DFT results

La3BiO6 in R-3 was studied in r2SCAN meta-GGA, where its work of adhesion to Pd(001) by r2SCAN equals 0.83 J/m², its energy of the interface with Pd(001) by r2SCAN equals 1.65 J/m² and its wetting ratio with Pd(001) by r2SCAN equals 0.24.
Within r2SCAN meta-GGA, Sr2MgTeO6 in C2/m is found to have a work of adhesion to Pd(001) by r2SCAN of 0.67 J/m², an energy of the interface with Pd(001) by r2SCAN of 2.54 J/m² and a wetting ratio with Pd(001) by r2SCAN of 0.19.
Within r2SCAN meta-GGA, La2ZrO5 in Pnma (partner: Pd(001)) is found to have a work of adhesion to Pd(001) by r2SCAN of 0.97 J/m², a wetting ratio with Pd(001) by r2SCAN of 0.28 and an energy of the interface with Pd(001) by r2SCAN of 1.59 J/m².
Within r2SCAN meta-GGA, BaCu2O2 in I41/amd is found to have a work of adhesion to Pd(001) by r2SCAN of 1.26 J/m², an energy of the interface with Pd(001) by r2SCAN of 1.13 J/m² and a wetting ratio with Pd(001) by r2SCAN of 0.36.
Within r2SCAN meta-GGA, La3AsO6 in Cmc21 is found to have a work of adhesion to Pd(001) by r2SCAN of 0.76 J/m², an energy of the interface with Pd(001) by r2SCAN of 1.77 J/m² and a wetting ratio with Pd(001) by r2SCAN of 0.22.